ordered YTaGe0.5Si0.5 in P4mm by SCAN => enthalpy of formation -0.7 eV per atom
LaSrMgIn in F-43m by HSE06 hybrid DFT (remark: doubtful: it includes the strain energy of another functional's geometry) => enthalpy of formation -0.4 eV per atom